Simulation summary

| formula | space group | case | functional | result |
|---|---|---|---|---|
| Au3 Ga1 Mg4 | P4/mmm, no. 123 | neutral Au on the Ga site (AuGa), 32-atom cell | PBEsol | density of electronic states g(E) within roughly 0.4 eV on either side of the Fermi level 0.276 states/eV per atom |
| Ca1 In1 Zn1 | Pnma, no. 62 | Cd replacing In (CdIn), 1 in 8 | PBEsol | density of electronic states g(E) within roughly 0.4 eV on either side of the Fermi level 0.431 states/eV per atom |
| Ti | P6/mmm | - | PBEsol | density of electronic states g(E) within roughly 0.4 eV on either side of the Fermi level 1.148 states/eV per atom |
| Se8 Sn2 Ta1 V1 | P2/m, no. 10 | Bi replacing Se (Bi_Se) (next to 1 Sn and 2 Ta), 1 in 16 | r2SCAN+D3(BJ)-ATM | density of electronic states g(E) within roughly 0.4 eV on either side of the Fermi level 0.308 states/eV per atom; spin polarization near the Fermi level 33.53 %; total spin moment per cell 3.706 μB; maximum site-projected spin moment 1.678 μB |